Calculated properties

## CsNb₂HO₅ (space group No. 3)
DFT (r2SCAN) results
calculated E_g: 2.08 eV

## FeRu₃ (space group No. 194)
DFT (r2SCAN) results
remark: the magnetic order is undecided
maximum atomic magnetic moment μ_max: 2.59 μ_B
J_s: 0.22 T
modulus of the electron spin polarization P(E_F): 16 %
FM stabilisation energy against the most favourable competing order: 2 meV per magnetic atom

## InTaSe₂ (space group No. 187)
DFT (r2SCAN) results
volume per atom: 23.1 Å³ per atom

## GaAlP2 (space group R3m)
DFT (r2SCAN) results
D_calc: 3.22 g/cc
decomposition energy (negative if stable): 3 meV/atom
cohesive energy E_c: 3.93 eV atom⁻¹

## LiBiPd₂O₄ (space group No. 129)
hybrid DFT (HSE06) results
calculated smallest direct band-gap energy E_g,dir: 2.19 eV

## Mg₆GaPb₂ (space group No. 189)
DFT (r2SCAN) results
D_calc: 5.05 g/cc
decomposition energy (negative if stable): 28 meV/atom
cohesive energy E_c: 2.22 eV atom⁻¹
DOS(E_F): 0.21 per eV per atom

## LiBeCl₃ (space group No. 12), gap: HSE06, wavelength: 589, thickness: 500
an independent-particle absorption spectrum (r2SCAN+rVV10, shifted to HSE06's gap) results
constringence: 55.7

## HfS2 (space group Pnma)
r2SCAN+rVV10 results
ΔE_f: -1.61 eV atom⁻¹

## La₄OsBr₂Cl₂ (space group No. 15), temperature: 300
Boltzmann equation in PET-MAD, on a structure that the potential relaxed and DFT didn't results
mean phonon thermal conductivity κ_ph at room temperature from the Peierls-Boltzmann equation with a learned interatomic potential: 0.52 W/m-K
largest principal value of the lattice thermal conductivity tensor at room temperature (machine learning interatomic potential, phonon BTE): 0.64 W/m-K
smallest principal value of the MLIP-based BTE lattice thermal conductivity tensor at room temperature: 0.45 W/m-K
κ_L anisotropy (max/min) at room temperature from the phonon BTE with an ML potential: 1.42
average isotopically pure lattice thermal conductivity at room temperature (BTE, machine-learning potential): 0.52 W/m-K
mode-averaged relative phonon linewidth ⟨Γ/ω⟩ (MLFF + BTE, 300 K): 5.7 %

## ScSbCl6 (space group R3)
r2SCAN+rVV10 results
net spin moment: 0.00 Bohr magnetons per atom

## Na₂SO₄ (sodium sulphate) (space group No. 5)
hybrid DFT (HSE06) results
calculated E_g: 6.73 eV

## SrSnF₄ (space group No. 129)
DFT (r2SCAN) results
maximum phonon frequency ω_max at the Gamma point (no NAC): 474 cm⁻¹
position of the strongest Raman peak between 120 and 400 cm⁻¹: 150 cm⁻¹
Raman scattering efficiency of the strongest peak in the 120–400 cm⁻¹ range: 47.2 10⁻⁹ per cm and steradian
combined scattering efficiency of all Raman peaks from 120 to 400 cm⁻¹ (longitudinal optical phonons omitted): 65.2 10⁻⁹ per cm and steradian
peak area of the strongest Raman mode in the 120–400 cm⁻¹ region normalized to the area of the entire spectrum: 21 %